Relaxed structures from a DFT study of C on O's site next to Sn on In's site in In2O3 (Ia-3)

They can include metastable forms and reference structures, such as a clean host or a free molecule. Learned potentials proposed many of the starting structures, and made any amorphous part.

A periodic cell (CIn63O95Sn, charge +2, net moment 1 μB), relaxed in HSE06:
160
Lattice="-10.1395 0 10.1395 -10.1395 0 -10.1395 0 -10.1395 -10.1395" pbc="T T T"
O -8.934 -9.044 -16.789
O -11.705 -8.946 -16.327
In -10.142 -7.609 -15.57
In -7.593 -9.804 -15.226
O -13.664 -8.948 -14.119
O -9.03 -8.565 -14.014
O -11.251 -6.633 -14.024
O -6.255 -9.031 -13.664
In -4.723 -10.137 -12.679
In -12.736 -7.595 -12.735
In -7.574 -7.618 -12.697
In -10.504 -5.04 -12.7
O -11.407 -9.088 -11.718
O -8.951 -6.163 -11.58
O -14.126 -8.581 -11.365
O -8.583 -8.939 -11.305
O -3.97 -8.575 -11.33
O -6.178 -6.629 -11.347
O -11.758 -6.25 -11.343
O -11.268 -3.507 -11.34
In -10.223 -7.625 -10.751
In -12.764 -9.837 -10.213
In -7.516 -5.358 -10.193
In -12.7 -4.709 -10.162
In -2.541 -9.804 -10.133
In -15.205 -7.589 -9.807
In -5.096 -7.628 -9.795
In -10.154 -2.563 -9.792
O -13.653 -6.242 -9.053
O -16.723 -8.961 -9.023
O -6.678 -8.947 -9.005
O -3.575 -6.251 -9.025
O -8.622 -4.061 -8.983
O -11.701 -1.203 -9.024
O -1.131 -8.58 -8.933
O -14.105 -3.493 -8.948
C -10.586 -8.165 -8.65
O -13.905 -9.009 -8.604
O -3.901 -9.026 -8.576
O -16.404 -6.19 -8.577
O -6.4 -6.214 -8.579
O -11.35 -3.97 -8.571
O -8.942 -1.191 -8.566
O -9.545 -7.251 -8.54
In -15.518 -10.131 -7.612
Sn -10.386 -10.088 -7.581
In -17.738 -7.607 -7.609
In -2.555 -7.611 -7.607
In -12.623 -7.523 -7.631
In -14.87 -5.068 -7.608
In -4.744 -5.064 -7.614
In -7.587 -2.553 -7.595
In -12.685 -2.534 -7.606
In -10.481 -0.017 -7.606
In -7.578 -7.678 -7.502
In -9.859 -5.016 -7.485
O -1.212 -6.178 -6.659
O -16.409 -3.975 -6.63
O -6.262 -3.97 -6.643
O -14.01 -1.121 -6.637
O -8.908 -9.133 -6.488
O -11.331 -6.137 -6.524
O -16.307 -8.579 -6.28
O -14.075 -6.643 -6.287
O -3.978 -6.618 -6.283
O -11.251 -1.58 -6.264
O -11.665 -8.944 -6.2
O -6.157 -8.613 -6.24
O -18.721 -6.274 -6.186
O -8.575 -6.276 -6.203
O -13.648 -3.879 -6.182
O -3.493 -3.844 -6.204
O -9.004 -3.491 -6.239
O -6.604 -1.2 -6.193
In -15.204 -2.551 -5.412
In -5.057 -2.53 -5.413
In -10.132 -7.602 -5.335
In -2.535 -5.395 -5.099
In -17.749 -4.742 -5.07
In -7.596 -4.727 -5.052
In -12.673 -0.347 -5.081
In -7.561 -9.846 -4.988
In -12.694 -5.401 -5.032
In -15.193 -7.613 -4.747
In -5.081 -7.587 -4.73
In -10.142 -2.534 -4.712
O -13.63 -8.932 -3.952
O -16.774 -6.273 -3.954
O -6.652 -6.27 -3.953
O -1.562 -3.849 -3.989
O -8.562 -1.198 -3.958
O -11.698 -3.877 -3.939
O -16.328 -3.511 -3.876
O -6.181 -3.5 -3.882
O -14.092 -1.571 -3.88
O -3.946 -1.55 -3.891
O -9.021 -8.579 -3.82
O -11.255 -6.637 -3.823
O -6.265 -9.011 -3.484
O -14.017 -6.195 -3.509
O -3.89 -6.159 -3.539
O -19.078 -3.98 -3.487
O -8.945 -3.952 -3.492
O -11.336 -1.116 -3.505
In -15.532 -5.062 -2.566
In -14.887 -0.019 -2.566
In -9.785 -0.029 -2.566
In -12.677 -7.602 -2.506
In -7.611 -7.604 -2.502
In -10.479 -5.067 -2.506
In -5.423 -5.061 -2.536
In -12.676 -2.552 -2.549
In -17.745 -2.536 -2.534
In -7.596 -2.534 -2.532
In -2.543 -2.524 -2.55
O -14.013 -3.964 -1.569
O -3.884 -3.942 -1.583
O -16.408 -1.115 -1.566
O -6.27 -1.101 -1.565
O -11.342 -9.031 -1.55
O -8.949 -6.185 -1.542
O -6.182 -6.623 -1.197
O -11.261 -3.485 -1.176
O -19.165 -1.593 -1.173
O -9.02 -1.549 -1.17
O -8.577 -8.957 -1.074
O -11.712 -6.258 -1.077
O -6.641 -3.867 -1.112
O -16.752 -3.848 -1.127
O -13.66 -1.229 -1.134
O -3.505 -1.193 -1.122
In -10.145 -7.608 -0.322
In -15.206 -2.533 -0.349
In -5.077 -2.526 -0.346
In -7.607 -5.405 0.008
In -12.686 -4.719 0.009
In -17.739 -0.357 0.012
In -7.609 -0.336 -0.006
In -10.131 -2.528 0.346
O -8.581 -3.864 1.124
O -11.654 -1.014 1.146
O -9.025 -6.631 1.207
O -14.085 -3.479 1.195
O -16.321 -1.583 1.199
O -6.213 -1.563 1.193
O -11.337 -3.884 1.577
O -8.961 -1.11 1.627
In -9.802 -5.066 2.536
In -12.667 -2.492 2.529
In -5.411 -0.03 2.54
In -7.593 -2.556 2.553
O -13.971 -1.087 3.497
O -11.145 -1.462 3.797
O -9.03 -3.51 3.888
O -6.625 -1.219 3.973
In -12.664 -0.311 5.075
In -10.123 -2.522 5.408
O -8.577 -1.213 6.221
O -11.328 -1.112 6.604
In -9.805 -0.007 7.638

A periodic cell (CIn63O95Sn, net moment 1 μB), relaxed in HSE06:
160
Lattice="-10.1395 0 10.1395 -10.1395 0 -10.1395 0 -10.1395 -10.1395" pbc="T T T"
In -10.478 -10.129 -17.748
O -8.934 -9.015 -16.784
O -11.7 -8.944 -16.329
In -10.136 -7.603 -15.56
In -7.604 -9.796 -15.213
O -13.644 -8.947 -14.101
O -9.023 -8.576 -14.017
O -11.259 -6.645 -14.032
O -6.259 -9.024 -13.647
In -12.677 -7.62 -12.668
In -7.599 -7.604 -12.68
In -10.478 -5.077 -12.686
O -11.334 -9.048 -11.685
O -8.922 -6.178 -11.715
O -8.573 -8.942 -11.259
O -14.099 -8.637 -11.344
O -3.955 -8.566 -11.337
O -6.176 -6.637 -11.339
O -11.661 -6.286 -11.31
O -11.257 -3.507 -11.321
In -10.135 -7.6 -10.496
In -12.679 -9.831 -10.145
In -2.536 -9.788 -10.138
In -7.599 -5.413 -10.143
In -12.655 -4.706 -10.136
In -15.195 -7.58 -9.82
In -5.071 -7.603 -9.795
In -10.131 -2.52 -9.787
C -13.543 -6.357 -9.097
O -16.719 -8.924 -9.035
O -6.645 -8.939 -9.023
O -9.029 -6.633 -8.95
O -3.506 -6.266 -9.022
O -8.556 -3.872 -9.026
O -11.699 -1.173 -9.023
O -11.233 -8.573 -8.92
O -1.121 -8.563 -8.948
O -14.117 -3.435 -8.912
O -3.882 -9.023 -8.572
O -6.266 -6.185 -8.573
O -8.93 -1.099 -8.573
O -13.907 -9.142 -8.48
O -16.455 -6.121 -8.538
O -11.298 -3.894 -8.539
In -5.419 -10.138 -7.603
In -17.731 -7.593 -7.606
Sn -12.655 -7.612 -7.647
In -7.612 -7.602 -7.608
In -2.537 -7.604 -7.603
In -9.792 -5.06 -7.615
In -4.725 -5.075 -7.601
In -14.883 -5.03 -7.619
In -12.672 -2.516 -7.597
In -7.599 -2.533 -7.605
O -11.334 -6.233 -6.66
O -8.976 -9.024 -6.624
O -1.197 -6.184 -6.642
O -6.261 -3.957 -6.633
O -16.404 -3.937 -6.621
O -14.018 -1.108 -6.622
O -11.787 -8.893 -6.253
O -16.318 -8.575 -6.267
O -6.202 -8.57 -6.265
O -14.051 -6.688 -6.29
O -3.959 -6.643 -6.26
O -9.019 -3.504 -6.263
O -11.25 -1.556 -6.259
O -18.715 -6.258 -6.181
O -8.582 -6.259 -6.19
O -13.649 -3.891 -6.178
O -3.497 -3.888 -6.182
O -6.634 -1.195 -6.183
In -10.132 -7.6 -5.412
In -15.212 -2.528 -5.407
In -5.07 -2.549 -5.403
In -7.609 -9.797 -5.065
In -12.673 -5.418 -5.075
In -2.535 -5.423 -5.064
In -17.749 -4.721 -5.068
In -7.603 -4.726 -5.068
In -12.668 -0.339 -5.067
In -15.207 -7.614 -4.73
In -5.075 -7.606 -4.723
In -10.135 -2.532 -4.728
O -13.635 -8.948 -3.959
O -16.769 -6.265 -3.966
O -6.639 -6.266 -3.959
O -11.702 -3.881 -3.964
O -1.564 -3.872 -3.954
O -8.57 -1.194 -3.955
O -9.034 -8.575 -3.873
O -11.258 -6.638 -3.89
O -16.327 -3.502 -3.871
O -6.187 -3.51 -3.87
O -14.09 -1.572 -3.874
O -3.961 -1.565 -3.868
O -6.269 -9.03 -3.507
O -14.017 -6.19 -3.526
O -3.879 -6.193 -3.491
O -19.086 -3.951 -3.505
O -8.946 -3.954 -3.504
O -11.333 -1.12 -3.501
In -12.676 -7.604 -2.537
In -7.611 -7.604 -2.537
In -15.552 -5.073 -2.541
In -10.485 -5.069 -2.538
In -5.41 -5.071 -2.52
In -17.747 -2.536 -2.53
In -12.673 -2.547 -2.538
In -7.603 -2.536 -2.534
In -2.536 -2.531 -2.532
In -14.869 -0.016 -2.542
In -9.794 -0.003 -2.535
In -4.724 0 -2.531
O -11.333 -9.02 -1.569
O -8.958 -6.185 -1.569
O -14.012 -3.973 -1.571
O -3.882 -3.924 -1.572
O -16.406 -1.12 -1.566
O -6.266 -1.11 -1.567
O -6.217 -6.637 -1.204
O -11.253 -3.51 -1.197
O -19.162 -1.563 -1.191
O -9.023 -1.567 -1.195
O -8.572 -8.945 -1.11
O -11.714 -6.264 -1.125
O -16.771 -3.877 -1.118
O -6.64 -3.871 -1.111
O -13.642 -1.23 -1.115
O -3.5 -1.181 -1.114
In -10.143 -7.601 -0.345
In -15.21 -2.545 -0.344
In -5.072 -2.522 -0.343
In -7.615 -5.407 -0.001
In -12.677 -4.73 0
In -17.727 -0.331 0.002
In -7.606 -0.34 -0.002
In -10.137 -2.542 0.338
O -8.584 -3.87 1.117
O -11.693 -1.209 1.113
O -9.03 -6.64 1.193
O -14.097 -3.508 1.196
O -16.319 -1.561 1.194
O -6.199 -1.554 1.194
O -11.338 -3.957 1.567
O -8.942 -1.113 1.564
In -9.797 -5.072 2.535
In -12.676 -2.542 2.536
In -7.608 -2.531 2.535
In -15.539 -0.012 2.543
In -10.478 -0.016 2.524
O -14.021 -1.155 3.527
O -9.033 -3.495 3.875
O -11.256 -1.532 3.881
O -6.641 -1.189 3.957
In -12.695 -0.347 5.063
In -10.143 -2.529 5.416
O -8.578 -1.193 6.189
O -11.34 -1.106 6.629
In -9.798 -0.003 7.613

A periodic cell (CIn63O95Sn, charge +2, net moment 1 μB), relaxed in DD-r2SCAN (23.2% exact exchange):
160
Lattice="-10.079 0 10.079 -10.079 0 -10.079 0 -10.079 -10.079" pbc="T T T"
O -8.879 -8.989 -16.688
O -11.635 -8.888 -16.226
In -10.082 -7.561 -15.475
In -7.548 -9.743 -15.134
O -13.578 -8.888 -14.033
O -8.978 -8.509 -13.925
O -11.18 -6.591 -13.935
O -6.219 -8.976 -13.582
In -12.655 -7.545 -12.652
In -4.695 -10.074 -12.602
In -7.525 -7.566 -12.622
In -10.437 -5.004 -12.625
O -11.329 -9.024 -11.636
O -8.886 -6.112 -11.523
O -14.038 -8.524 -11.294
O -3.948 -8.522 -11.263
O -6.134 -6.585 -11.28
O -11.68 -6.21 -11.265
O -11.197 -3.482 -11.275
O -8.525 -8.877 -11.231
In -10.143 -7.564 -10.684
In -12.679 -9.768 -10.144
In -2.525 -9.744 -10.071
In -7.468 -5.322 -10.132
In -12.623 -4.679 -10.1
In -5.064 -7.58 -9.736
In -15.116 -7.541 -9.746
In -10.091 -2.547 -9.733
O -16.626 -8.902 -8.971
O -6.637 -8.889 -8.953
O -13.575 -6.203 -9
O -3.551 -6.214 -8.973
O -11.631 -1.198 -8.973
O -1.12 -8.527 -8.877
O -8.57 -4.029 -8.934
O -14.024 -3.468 -8.891
C -10.546 -8.124 -8.591
O -13.826 -8.957 -8.547
O -3.874 -8.973 -8.523
O -9.49 -7.196 -8.527
O -6.361 -6.171 -8.526
O -16.31 -6.147 -8.523
O -11.284 -3.95 -8.521
O -8.887 -1.178 -8.513
In -15.426 -10.069 -7.565
In -17.632 -7.559 -7.562
In -2.539 -7.563 -7.56
In -12.555 -7.476 -7.583
In -14.782 -5.034 -7.562
In -4.718 -5.034 -7.568
In -12.608 -2.517 -7.559
In -10.417 -0.015 -7.56
Sn -10.324 -10.032 -7.529
In -7.539 -7.63 -7.467
In -9.801 -4.996 -7.451
In -7.545 -2.537 -7.549
O -1.206 -6.136 -6.617
O -16.311 -3.95 -6.589
O -6.228 -3.948 -6.602
O -13.924 -1.109 -6.596
O -8.854 -9.077 -6.455
O -11.266 -6.101 -6.486
O -11.595 -8.893 -6.161
O -6.121 -8.557 -6.205
O -16.207 -8.525 -6.243
O -13.995 -6.599 -6.248
O -3.956 -6.578 -6.245
O -8.525 -6.241 -6.169
O -3.473 -3.82 -6.162
O -8.956 -3.473 -6.206
O -11.181 -1.568 -6.227
O -6.567 -1.193 -6.153
O -18.608 -6.235 -6.144
O -13.564 -3.851 -6.141
In -15.111 -2.532 -5.377
In -5.029 -2.514 -5.379
In -10.073 -7.555 -5.303
In -2.52 -5.361 -5.065
In -7.513 -9.782 -4.958
In -12.617 -5.366 -5.001
In -17.641 -4.71 -5.039
In -7.554 -4.699 -5.024
In -12.597 -0.341 -5.049
In -15.102 -7.564 -4.718
In -5.049 -7.54 -4.701
In -10.081 -2.517 -4.685
O -1.552 -3.822 -3.967
O -13.547 -8.874 -3.931
O -16.671 -6.232 -3.933
O -6.614 -6.232 -3.933
O -11.628 -3.849 -3.917
O -6.143 -3.477 -3.857
O -14.009 -1.558 -3.851
O -3.926 -1.54 -3.864
O -8.512 -1.189 -3.936
O -8.968 -8.525 -3.798
O -11.184 -6.595 -3.798
O -16.226 -3.485 -3.85
O -6.226 -8.955 -3.459
O -13.93 -6.153 -3.485
O -3.863 -6.118 -3.514
O -18.959 -3.952 -3.467
O -8.889 -3.929 -3.47
O -11.27 -1.101 -3.481
In -12.601 -7.554 -2.49
In -7.565 -7.555 -2.487
In -15.436 -5.027 -2.549
In -10.415 -5.033 -2.49
In -5.391 -5.028 -2.521
In -17.635 -2.516 -2.519
In -12.598 -2.531 -2.531
In -7.552 -2.516 -2.517
In -2.527 -2.506 -2.533
In -14.793 -0.013 -2.545
In -9.727 -0.022 -2.548
O -13.925 -3.938 -1.557
O -3.858 -3.919 -1.573
O -16.308 -1.1 -1.554
O -6.234 -1.089 -1.556
O -11.276 -8.977 -1.54
O -8.892 -6.143 -1.533
O -6.141 -6.581 -1.191
O -11.189 -3.46 -1.169
O -19.05 -1.581 -1.168
O -8.97 -1.535 -1.164
O -8.525 -8.898 -1.066
O -11.642 -6.22 -1.067
O -16.649 -3.817 -1.117
O -6.602 -3.838 -1.102
O -13.57 -1.216 -1.118
O -3.484 -1.186 -1.111
In -10.084 -7.56 -0.319
In -15.112 -2.512 -0.344
In -5.047 -2.508 -0.343
In -7.561 -5.369 0.009
In -12.608 -4.689 0.012
In -17.633 -0.351 0.014
In -7.563 -0.331 -0.005
In -10.07 -2.509 0.346
O -8.529 -3.835 1.114
O -11.582 -1.008 1.146
O -8.975 -6.589 1.202
O -14.003 -3.457 1.192
O -16.221 -1.572 1.196
O -6.173 -1.55 1.189
O -11.27 -3.862 1.57
O -8.905 -1.097 1.62
In -9.743 -5.033 2.522
In -12.591 -2.478 2.517
In -7.546 -2.538 2.538
In -5.378 -0.026 2.527
O -13.887 -1.077 3.479
O -11.075 -1.456 3.778
O -8.978 -3.485 3.862
O -6.586 -1.21 3.952
In -12.59 -0.309 5.048
In -10.061 -2.505 5.377
O -8.524 -1.203 6.181
O -11.261 -1.101 6.568
In -9.745 -0.005 7.593

A periodic cell (CIn63O95Sn, net moment 1 μB), relaxed in DD-r2SCAN (23.2% exact exchange):
160
Lattice="-10.079 0 10.079 -10.079 0 -10.079 0 -10.079 -10.079" pbc="T T T"
In -10.415 -10.069 -17.642
O -8.88 -8.965 -16.683
O -11.631 -8.888 -16.227
In -10.077 -7.558 -15.465
In -7.559 -9.738 -15.121
O -13.563 -8.891 -14.018
O -8.972 -8.524 -13.931
O -11.19 -6.606 -13.944
O -6.224 -8.973 -13.565
In -4.698 -10.077 -12.595
In -12.603 -7.573 -12.59
In -7.554 -7.559 -12.603
In -10.415 -5.046 -12.61
O -11.269 -8.994 -11.614
O -8.867 -6.138 -11.645
O -14.02 -8.586 -11.277
O -3.935 -8.514 -11.271
O -6.137 -6.598 -11.273
O -11.186 -3.482 -11.257
O -8.523 -8.886 -11.187
O -11.592 -6.246 -11.239
In -10.077 -7.554 -10.431
In -12.604 -9.773 -10.084
In -2.521 -9.729 -10.077
In -7.554 -5.38 -10.082
In -12.579 -4.672 -10.077
In -15.107 -7.538 -9.761
In -5.042 -7.558 -9.736
In -10.07 -2.504 -9.729
O -16.621 -8.872 -8.981
O -6.606 -8.883 -8.971
C -13.457 -6.322 -9.049
O -3.485 -6.231 -8.97
O -8.506 -3.847 -8.974
O -11.629 -1.167 -8.971
O -11.164 -8.522 -8.863
O -1.112 -8.511 -8.891
O -8.979 -6.594 -8.894
O -14.036 -3.411 -8.856
O -3.858 -8.972 -8.52
O -16.357 -6.084 -8.485
O -6.232 -6.145 -8.521
O -11.232 -3.871 -8.488
O -8.874 -1.09 -8.52
O -13.822 -9.091 -8.427
In -5.386 -10.077 -7.557
Sn -12.58 -7.568 -7.6
In -7.568 -7.557 -7.561
In -2.522 -7.559 -7.556
In -17.626 -7.549 -7.56
In -14.794 -5.001 -7.574
In -9.736 -5.031 -7.568
In -4.698 -5.045 -7.555
In -12.597 -2.499 -7.551
In -7.554 -2.519 -7.558
O -8.92 -8.973 -6.584
O -11.269 -6.196 -6.62
O -1.193 -6.144 -6.601
O -16.308 -3.917 -6.581
O -6.227 -3.937 -6.593
O -13.933 -1.098 -6.582
O -13.969 -6.649 -6.256
O -11.718 -8.839 -6.212
O -16.218 -8.524 -6.231
O -6.163 -8.519 -6.229
O -3.939 -6.604 -6.224
O -8.969 -3.484 -6.226
O -11.18 -1.546 -6.223
O -18.604 -6.223 -6.141
O -8.532 -6.225 -6.149
O -13.567 -3.866 -6.14
O -3.477 -3.863 -6.142
O -6.596 -1.191 -6.142
In -10.073 -7.558 -5.378
In -15.121 -2.514 -5.375
In -5.04 -2.535 -5.369
In -7.564 -9.74 -5.035
In -12.596 -5.385 -5.045
In -2.521 -5.39 -5.033
In -17.642 -4.694 -5.038
In -7.559 -4.7 -5.037
In -12.593 -0.336 -5.035
In -15.116 -7.567 -4.703
In -5.046 -7.562 -4.694
In -10.075 -2.517 -4.699
O -13.554 -8.891 -3.938
O -11.189 -6.599 -3.864
O -16.67 -6.23 -3.945
O -6.601 -6.231 -3.937
O -11.633 -3.856 -3.943
O -1.555 -3.846 -3.934
O -8.519 -1.189 -3.933
O -8.984 -8.525 -3.847
O -16.227 -3.48 -3.846
O -6.147 -3.49 -3.843
O -14.009 -1.564 -3.849
O -3.941 -1.554 -3.843
O -6.235 -8.98 -3.485
O -3.855 -6.153 -3.469
O -13.931 -6.149 -3.506
O -18.97 -3.93 -3.484
O -8.891 -3.933 -3.482
O -11.268 -1.11 -3.478
In -12.601 -7.558 -2.521
In -7.566 -7.559 -2.522
In -15.459 -5.043 -2.526
In -10.422 -5.039 -2.523
In -5.378 -5.041 -2.504
In -17.641 -2.521 -2.515
In -12.598 -2.532 -2.523
In -7.558 -2.521 -2.518
In -2.52 -2.513 -2.518
In -14.782 -0.017 -2.527
In -9.737 -0.002 -2.519
O -11.268 -8.968 -1.56
O -8.903 -6.146 -1.56
O -13.927 -3.952 -1.561
O -3.856 -3.901 -1.564
O -16.31 -1.111 -1.556
O -6.231 -1.1 -1.558
O -6.179 -6.6 -1.198
O -11.184 -3.489 -1.192
O -19.05 -1.554 -1.186
O -8.973 -1.557 -1.19
O -8.521 -8.89 -1.099
O -11.645 -6.229 -1.115
O -16.671 -3.852 -1.109
O -6.601 -3.846 -1.1
O -13.56 -1.225 -1.105
O -3.479 -1.174 -1.105
In -10.083 -7.556 -0.342
In -15.12 -2.53 -0.34
In -5.042 -2.506 -0.34
In -7.57 -5.375 -0.001
In -12.601 -4.703 0.001
In -17.621 -0.329 0.003
In -7.562 -0.337 -0.002
In -10.077 -2.528 0.335
O -8.532 -3.846 1.108
O -11.624 -1.204 1.104
O -8.979 -6.601 1.189
O -14.016 -3.487 1.192
O -16.219 -1.553 1.19
O -6.159 -1.544 1.189
O -11.273 -3.936 1.559
O -8.886 -1.105 1.555
In -9.74 -5.042 2.52
In -12.601 -2.527 2.522
In -7.561 -2.518 2.519
In -15.446 -0.013 2.53
In -10.415 -0.017 2.509
O -13.936 -1.146 3.506
O -8.981 -3.474 3.849
O -11.187 -1.525 3.856
O -6.602 -1.185 3.936
In -12.619 -0.343 5.033
In -10.083 -2.514 5.382
O -8.527 -1.189 6.15
O -11.275 -1.095 6.589
In -9.74 -0.003 7.568

A periodic cell (CIn63O95Sn, charge +2, net moment 1 μB), relaxed in r2SCAN:
160
Lattice="-10.1569 0 10.1569 -10.1569 0 -10.1569 0 -10.1569 -10.1569" pbc="T T T"
O -8.949 -9.057 -16.819
O -11.726 -8.959 -16.354
In -10.159 -7.62 -15.597
In -7.606 -9.818 -15.251
O -13.685 -8.96 -14.143
O -9.046 -8.575 -14.036
O -11.269 -6.643 -14.047
O -6.266 -9.044 -13.685
In -12.755 -7.606 -12.755
In -4.731 -10.152 -12.7
In -7.588 -7.625 -12.718
In -10.52 -5.045 -12.723
O -11.424 -9.101 -11.741
O -8.962 -6.165 -11.61
O -14.148 -8.589 -11.382
O -6.187 -6.639 -11.365
O -11.779 -6.256 -11.359
O -11.285 -3.508 -11.361
O -8.595 -8.949 -11.319
O -3.978 -8.586 -11.348
In -10.235 -7.629 -10.77
In -12.782 -9.846 -10.227
In -7.528 -5.368 -10.208
In -12.721 -4.714 -10.179
In -2.545 -9.819 -10.149
In -15.231 -7.599 -9.821
In -5.105 -7.639 -9.81
In -10.168 -2.567 -9.808
O -13.674 -6.25 -9.067
O -16.754 -8.972 -9.039
O -6.692 -8.959 -9.018
O -3.577 -6.261 -9.042
O -8.633 -4.06 -9.001
O -14.13 -3.494 -8.961
O -11.722 -1.206 -9.041
O -1.131 -8.591 -8.947
C -10.61 -8.171 -8.669
O -13.93 -9.022 -8.612
O -3.906 -9.041 -8.588
O -9.557 -7.242 -8.564
O -16.432 -6.196 -8.588
O -6.406 -6.22 -8.588
O -11.369 -3.98 -8.585
O -8.956 -1.188 -8.578
In -15.545 -10.146 -7.624
Sn -10.404 -10.101 -7.593
In -17.768 -7.618 -7.621
In -2.559 -7.621 -7.619
In -12.647 -7.533 -7.64
In -14.894 -5.073 -7.619
In -4.752 -5.071 -7.627
In -7.601 -2.557 -7.609
In -12.705 -2.537 -7.618
In -10.498 -0.015 -7.619
In -7.592 -7.686 -7.516
In -9.874 -5.032 -7.505
O -1.213 -6.186 -6.671
O -6.273 -3.976 -6.652
O -16.436 -3.98 -6.641
O -14.033 -1.12 -6.649
O -8.922 -9.143 -6.499
O -11.351 -6.148 -6.534
O -16.334 -8.59 -6.29
O -14.101 -6.652 -6.295
O -3.985 -6.629 -6.293
O -9.021 -3.497 -6.253
O -11.268 -1.582 -6.275
O -11.688 -8.956 -6.21
O -6.166 -8.624 -6.248
O -18.75 -6.282 -6.194
O -8.587 -6.285 -6.21
O -13.668 -3.883 -6.191
O -3.497 -3.849 -6.213
O -6.618 -1.2 -6.203
In -15.229 -2.553 -5.421
In -5.066 -2.533 -5.422
In -10.148 -7.612 -5.341
In -2.539 -5.402 -5.106
In -17.779 -4.746 -5.078
In -7.61 -4.732 -5.06
In -12.694 -0.345 -5.089
In -7.571 -9.858 -4.994
In -12.716 -5.409 -5.038
In -15.22 -7.623 -4.753
In -5.089 -7.596 -4.736
In -10.158 -2.537 -4.722
O -13.65 -8.944 -3.959
O -16.803 -6.28 -3.961
O -6.665 -6.278 -3.958
O -1.566 -3.852 -3.997
O -8.576 -1.198 -3.966
O -11.719 -3.881 -3.946
O -16.355 -3.511 -3.881
O -6.19 -3.501 -3.887
O -14.116 -1.573 -3.885
O -3.953 -1.551 -3.896
O -9.035 -8.591 -3.825
O -11.274 -6.647 -3.827
O -6.273 -9.022 -3.483
O -14.041 -6.203 -3.51
O -3.894 -6.165 -3.542
O -19.108 -3.982 -3.493
O -8.959 -3.957 -3.495
O -11.356 -1.115 -3.51
In -15.559 -5.067 -2.568
In -12.697 -2.553 -2.552
In -2.546 -2.525 -2.553
In -14.909 -0.016 -2.568
In -9.803 -0.025 -2.57
In -12.699 -7.612 -2.508
In -7.622 -7.614 -2.504
In -10.496 -5.073 -2.509
In -5.432 -5.066 -2.539
In -17.773 -2.537 -2.538
In -7.61 -2.535 -2.536
O -11.362 -9.045 -1.552
O -14.035 -3.969 -1.57
O -3.889 -3.946 -1.586
O -16.435 -1.112 -1.568
O -6.281 -1.097 -1.568
O -8.962 -6.192 -1.545
O -6.189 -6.632 -1.197
O -11.278 -3.487 -1.178
O -19.197 -1.595 -1.175
O -9.037 -1.549 -1.174
O -8.59 -8.968 -1.074
O -11.732 -6.267 -1.077
O -16.781 -3.851 -1.127
O -6.654 -3.869 -1.112
O -13.678 -1.228 -1.133
O -3.509 -1.194 -1.122
In -10.162 -7.618 -0.321
In -15.231 -2.534 -0.348
In -5.085 -2.527 -0.346
In -7.619 -5.411 0.009
In -12.706 -4.725 0.012
In -17.769 -0.355 0.014
In -7.623 -0.333 -0.004
In -10.148 -2.529 0.347
O -8.594 -3.866 1.124
O -11.674 -1.015 1.149
O -9.041 -6.642 1.21
O -14.109 -3.481 1.199
O -16.347 -1.585 1.203
O -6.221 -1.564 1.196
O -11.356 -3.89 1.582
O -8.973 -1.109 1.631
In -9.818 -5.072 2.541
In -12.687 -2.494 2.535
In -5.42 -0.027 2.546
In -7.605 -2.558 2.558
O -13.996 -1.086 3.505
O -11.164 -1.465 3.808
O -9.046 -3.511 3.893
O -6.639 -1.218 3.981
In -12.685 -0.311 5.085
In -10.14 -2.523 5.418
O -8.59 -1.211 6.231
O -11.347 -1.11 6.62
In -9.82 -0.005 7.653
